| Compound | Space group | System | Theory | Directionally averaged hole effective mass (harmonic mean) [m_e] | E_strained − E_unstrained [meV per atom] | Average of the two in-plane principal stresses (tension taken as positive) [GPa] |
|---|---|---|---|---|---|---|
| Cs2In2Br3F3 | R3m | (0001)-plane biaxial strain: +3.6% | LDA | 1.285 | 9.087 | 1.465 |